First-principles data

Task: estimate the DD-RSH-CAM result for a ruthenium interstitial defect in 2H-molybdenum diselenide (space group P6$_{3}$/mmc) (remark: a lower state may be missing; this method missed its lab check on levels).
Answer: zero-phonon transition energy for electron capture by the q = +1 defect 0.71 eV, E$_{rel}$ (e⁻ capture at q = +1) 0.09 eV, average phonon energy for electron capture in charge state +1 26 meV, S (Huang–Rhys, lower bound) for e⁻ capture at q = +1 3.6, classical barrier for electron capture by multiphonon emission at a center of charge +1 1.00 eV and emission peak energy for radiative electron capture in charge state +1 0.61 eV

Q: What does r2SCAN with HSE06 band edges give for a germanium-for-hafnium substitution in HZO (space group P2$_{1}$) (an ordered alloy)?
A: The E$_{ZPL}$ (hole capture, initial charge -2) is 3.58 eV, the lattice relaxation energy for hole capture by the -2 charge state is 1.25 eV, the average phonon energy ⟨ħω⟩ for hole trapping at a defect of charge -2 is 57 meV, the Huang–Rhys factor (lower bound) for hole capture in the -2 charge state is 21.9, the classical hole capture barrier (q = -2) is 1.08 eV and the luminescence band width at 300 K for capture of a hole by the defect with charge -2 is 0.70 eV.

Task: estimate the r2SCAN with HSE06 band edges result for interstitial Cl in anatase TiO2 (space group I41/amd) (remark: a lower state may be missing).
Answer: E$_{ZPL}$ (hole capture, initial charge -1) 2.10 eV, lattice relaxation energy for hole capture by the -1 charge state 1.17 eV, average phonon energy ⟨ħω⟩ for hole trapping at a defect of charge -1 44 meV, Huang–Rhys factor (lower bound) for hole capture in the -1 charge state 26.7, classical hole capture barrier (q = -1) 0.18 eV and luminescence band width at 300 K for capture of a hole by the defect with charge -1 0.64 eV

Task: estimate the r2SCAN with HSE06 band edges result for a molybdenum-for-zirconium substitution in PZT 50/50 (space group R3m) (remark: a charge may not be stable).
Answer: E$_{ZPL}$ (hole capture, initial charge +1) 2.43 eV, lattice relaxation energy for hole capture by the +1 charge state 1.02 eV, average phonon energy ⟨ħω⟩ for hole trapping at a defect of charge +1 65 meV, classical hole capture barrier (q = +1) 0.49 eV and luminescence band width at 300 K for capture of a hole by the defect with charge +1 0.66 eV

Q: What does HSE give for an oxygen-for-phosphorus substitution in zinc-blende boron phosphide (space group F-43m) (remark: this method missed its lab check on levels)?
A: The zero-phonon transition energy for electron capture by the q = +1 defect is 1.20 eV, the E$_{rel}$ (e⁻ capture at q = +1) is 0.14 eV, the average phonon energy for electron capture in charge state +1 is 68 meV, the S (Huang–Rhys, lower bound) for e⁻ capture at q = +1 is 2.1, the classical barrier for electron capture by multiphonon emission at a center of charge +1 is 1.96 eV and the emission peak energy for radiative electron capture in charge state +1 is 1.06 eV.

Task: estimate the r2SCAN with HSE06 band edges result for a tantalum-for-gallium substitution in Al$_{7}$GaN$_{8}$ (space group Cm) (an ordered alloy).
Answer: E$_{ZPL}$ (hole capture, initial charge +1) 3.40 eV, lattice relaxation energy for hole capture by the +1 charge state 0.77 eV, average phonon energy ⟨ħω⟩ for hole trapping at a defect of charge +1 86 meV, Huang–Rhys factor (lower bound) for hole capture in the +1 charge state 9.0, classical hole capture barrier (q = +1) 2.23 eV and luminescence band width at 300 K for capture of a hole by the defect with charge +1 0.63 eV

Q: What does HSE give for a molybdenum-for-hafnium substitution in hafnon (hafnium silicate)?
A: The zero-phonon transition energy for electron capture by the q = +1 defect is 4.25 eV, the E$_{rel}$ (e⁻ capture at q = +1) is 1.55 eV, the average phonon energy for electron capture in charge state +1 is 64 meV, the S (Huang–Rhys, lower bound) for e⁻ capture at q = +1 is 24.2, the classical barrier for electron capture by multiphonon emission at a center of charge +1 is 1.18 eV and the emission peak energy for radiative electron capture in charge state +1 is 2.70 eV.

Task: estimate the DD-RSH-CAM result for a carbon-for-oxygen substitution in ferroelectric orthorhombic zirconia (on the 4a site with 3 Zr + 1 O neighbours at a mean 2.23 Å).
Answer: zero-phonon transition energy for electron capture by the q = +4 defect 3.29 eV, E$_{rel}$ (e⁻ capture at q = +4) 1.55 eV, emission peak energy for radiative electron capture in charge state +4 1.74 eV and emission linewidth at 300 K for electron capture by the +4 charge state 0.88 eV